Task: estimate the hybrid DFT (HSE06) result for a boron interstitial defect (B_i) in InAlP2 (space group P-4m2, tetragonal) (remark: a lower state may be missing; this method missed its lab check).
Answer: max. stable charge state q 3 e

Q: What does PBEsol on HSE06 geometries give for an indium–tantalum defect pair (In_Hf–Ta_Hf) in baddeleyite-type HfO2 (charge -1, spin 1/2, about C1 symmetry, nucleus: O with 1 Hf at 2.01 Å, 1 Ta at 2.01 Å and 1 In at 2.24 Å, 2.01 Å from the atom with the most spin) (remark: the sign means little, as η is near 1)?
A: The CQ(¹⁷O) is 1.14 MHz.